Simulation summary

We ran harmonic transition-state theory on r2SCAN+rVV10//rev-vdW-DF2 on CCHC(C)O(ads) → CCHCC(ads) + O(ads) on the Ru(10-11) surface (remark: the same calculation in rev-vdW-DF2 missed its lab check on barriers) and found that its log10 of the forward rate constant in s⁻¹ at 200 °C is 0.5, its log10 of the forward rate constant in s⁻¹ at 300 °C is 2.6, its log10 of the forward rate constant in s⁻¹ at 400 °C is 4.2 and its log10 of the reverse rate constant in s⁻¹ at 300 °C, per site at unit coverages is -2.7. We ran harmonic transition-state theory on optB88-vdW//rev-vdW-DF2 on the reaction Mo((CH3)3CN)2(N(CH3)2)2* → Mo((CH3)3CN)(N(CH3)2)2* + (CH3)3CN* on Si-terminated tetragonal MoSi2(112) (remark: the same calculation in rev-vdW-DF2 missed its lab check on barriers; only an estimate, as no saddle converged) and found that its log10 of the forward rate constant in s⁻¹ at 200 °C is -6.2, its log10 of the forward rate constant in s⁻¹ at 300 °C is -2.9, its log10 of the forward rate constant in s⁻¹ at 400 °C is -0.6, its log10 of the reverse rate constant in s⁻¹ at 300 °C, per site at unit coverages is -17.1 and its log10 of the reaction probability per gas-surface collision at 300 °C is 0.0. When CH$_{3}$C(O)O(ads) → CH$_{2}$C(O)O(ads) + H(ads) on the Mo(321) surface is calculated with harmonic transition-state theory on RPBE//rev-vdW-DF2, the log10 of the forward rate constant in s⁻¹ at 200 °C is -2.8, the log10 of the forward rate constant in s⁻¹ at 300 °C is -0.3, the log10 of the forward rate constant in s⁻¹ at 400 °C is 1.4 and the log10 of the reverse rate constant in s⁻¹ at 300 °C, per site at unit coverages is 2.4. We ran harmonic transition-state theory on rev-vdW-DF2 on the reaction CH3CHC(O)CHCHCHC* + O* → CH2CHC(O)CHCHCHC* + OH* on Rh(111) (remark: this method missed its lab check on barriers; the barrier may be too low, as DFT didn't follow the whole path) and found that its log10 of the site-normalized forward rate constant in s⁻¹ at unit coverages, 200 °C is 1.3, its log10 of the site-normalized forward rate constant in s⁻¹ at unit coverages, 300 °C is 3.3, its log10 of the site-normalized forward rate constant in s⁻¹ at unit coverages, 400 °C is 4.7 and its log10 of the reverse rate constant in s⁻¹ at 300 °C, per site at unit coverages is 4.6.